Computed values

At the r2SCAN+U level, PbFe3O(PO4)3 (P2_1/m, No. 11) shows a K0 of 92 GPa. At the r2SCAN meta-GGA level, Ti2Ta2Mo3 (C2/m, No. 12) shows a K0 of 200 GPa. According to r2SCAN meta-GGA, MgCu8In3 (P3m1, No. 156) has a K0 of 116 GPa. According to r2SCAN meta-GGA, Ca3GeS4 (Pmm2, No. 25) has a K0 of 58 GPa. At the r2SCAN meta-GGA level, HfPd6Sn (P4/mmm) shows a K0 of 178 GPa. According to r2SCAN meta-GGA, YPtAl4 (Cmcm) has a K0 of 103 GPa. According to r2SCAN meta-GGA, MoFe2Ni (P4/mmm) has a K0 of 200 GPa. At the r2SCAN meta-GGA level, Ir3InGa2 (P4/mmm, No. 123) shows a K0 of 224 GPa. At the r2SCAN meta-GGA level, KCuO2 (Cmcm, No. 63) shows a K0 of 41 GPa. According to r2SCAN+rVV10, MgZnTe2 (Pna2_1, No. 33) has a K0 of 45 GPa. At the r2SCAN meta-GGA level, Pt3Cu3Zn2 (Pmmm) shows a K0 of 191 GPa. According to r2SCAN meta-GGA, BaNiScS3 (P-1) has a K0 of 62 GPa. According to r2SCAN meta-GGA, Mg2PtIn (P6_3/mmc, No. 194) has a K0 of 89 GPa. According to r2SCAN+rVV10, La4GeAsS2 (P2/m) has a K0 of 73 GPa. At the r2SCAN meta-GGA level, Ag2GaBS4 (I-4, No. 82) shows a K0 of 81 GPa. At the r2SCAN meta-GGA level, GdRhIn (P-62m) shows a K0 of 104 GPa. At the r2SCAN meta-GGA level, ThCoSb (F-43m) shows a K0 of 117 GPa. At the r2SCAN meta-GGA level, MgCoSn (P4/nmm) shows a K0 of 67 GPa. According to r2SCAN meta-GGA, BaSrMgGa (F-43m, No. 216) has a K0 of 23 GPa. According to r2SCAN meta-GGA, antiperovskite Co3SnC has a K0 of 222 GPa. At the r2SCAN+rVV10 level, C8H24Br3N4O4Pd (C2) shows a K0 of 21 GPa. According to r2SCAN meta-GGA, CaLaRhPt (Amm2, No. 38) has a K0 of 76 GPa. According to r2SCAN meta-GGA, Pd5Al6 (Immm, No. 71) has a K0 of 152 GPa. According to r2SCAN meta-GGA, AuSc6S4 (Cmcm, No. 63) has a K0 of 100 GPa.